Q: What does HSE06 + Boltzmann transport with a constant mean free path give for TaGe2 (P6222) (r2SCAN structure) (remark: the same calculation in r2SCAN missed its lab check)?
A: The ordinary weak-field Hall coefficient at 295 K (negative if electron-like) (field along a) is 3.27 ×10⁻¹⁰ m³/C, the ordinary weak-field Hall coefficient at 295 K (negative if electron-like) (field along c) is 5.39 ×10⁻¹⁰ m³/C and the ordinary weak-field Hall coefficient at 295 K (negative if electron-like) (averaged over directions) is 3.98 ×10⁻¹⁰ m³/C.

Q: What does HSE06 give for an oxygen vacancy defect in alpha-aluminum oxide (in its lowest form at each charge) (remark: not checked against measurements)?
A: The transition level above valence band (+2/+1) is 3.46 eV, the pressure coefficient of the transition level's height above the valence band (+2/+1) is -19 meV/GPa and the pressure coefficient of the transition level's depth below the conduction band (+2/+1) is 71 meV/GPa.